crystal  symmetry  system  theory  remark  uniaxial-strain theoretical strength σ_th (estimated at the strain of the r²SCAN stress peak) [GPa]
silicon carbide  F4̄3m, no. 216  one-dimensional strain normal to (100), laterally clamped  HSE06 on r2SCAN geometries  not checked against measurements; in r2SCAN an instability sets in before the peak  103.6